Formula	Symmetry	Case	lab value	Method	Electron affinity [eV]
In4GaAs5	Imm2	(100) surface, 4.3 Å film	-	DFT-PBE	3.64
rock-salt CsCl	Fm-3m	(001) surface, 7.1 Å film	-	rVV10	1.46
HfO2	Pca21	(100) surface, 10.4 Å film	HfO2 (phase not stated): electron affinity 2.5 eV	revTPSS	2.78
SnGe3	R3m	(11-20) surface, 8.5 Å film, hydrogen-capped	-	DFT-PBE	3.86